DFT results

r²SCAN + SOC predicts that MnRh₇ (space group Fm-3m, No. 225) has a magnetic anisotropy constant of 0.27 MJ/m³ and a magnetic anisotropy energy of 0.18 meV per magnetic atom.
r²SCAN + SOC predicts that Co₅Ir₃ (space group C2/c, No. 15) has a magnetic anisotropy constant of 2.06 MJ/m³, a magnetic anisotropy energy of 0.25 meV per magnetic atom, a magnetic anisotropy field of 4.0 T, a magnetic hardness parameter of 1.25 and a bound on the energy product of 330 kJ/m³.
r²SCAN + SOC predicts that CrIrF₆ (space group R-3, No. 148) has a magnetic anisotropy constant of 0.40 MJ/m³, a magnetic anisotropy energy of 0.24 meV per magnetic atom, a magnetic anisotropy field of 2.7 T, a magnetic hardness parameter of 1.92 and a bound on the energy product of 27 kJ/m³.
r²SCAN + SOC gives ScCo2NiC (space group P4/mmm) a magnetic anisotropy constant of -0.53 MJ/m³ and a magnetic anisotropy energy of -0.094 meV per magnetic atom.